Computed values

r²SCAN run on AgSn3 (Pmmm), (103) surface (remark: perhaps lowered by a distortion) finished: surface energy = 0.32 J/m²
r²SCAN run on lithium calcium oxide (Li2CaO) (P4/nmm), (110) surface plane finished: surface energy = 0.56 J/m²
r²SCAN+rVV10 run on hafnium telluride (HfTe3) (P21/m), (10-3) surface plane finished: surface energy = 0.30 J/m²
r²SCAN run on (311)-oriented CaF2-type NiSi2 surface, spin-paired calculation finished: surface energy = 1.39 J/m²
r²SCAN run on nickel gallium boride (Ni3GaB) (Pm-3m), (110) surface plane, spin-paired calculation finished: surface energy = 1.59 J/m²
r²SCAN run on (010)-oriented Th2SnGeTe2 surface (Pmm2) finished: surface energy = 0.32 J/m²
r²SCAN run on (211)-oriented Cu3Au-type PdCu3 surface finished: surface energy = 1.76 J/m²
r²SCAN+rVV10 run on (110)-oriented chalcopyrite GaAlN2 surface finished: surface energy = 2.50 J/m²